First-principles data

compound; symmetry; system; method; remark; Cl 2p binding energy minus that of chlorine substituting for carbon in charge state +3 [eV]
4H-silicon carbide; #186; Ga(Si)–Cl(C) pair, 4H polytype, charge -2, on the C site with 4 Si at 1.88 to 1.90 Å and the Si site with 4 C at 1.88 to 1.89 Å, atom: Cl with 3 Si at 2.13 to 2.60 Å and 1 Ga at 2.30 Å, part of the defect; PBEsol ΔSCF on r2SCAN geometries; such values missed their lab check, which had only other elements; -3.07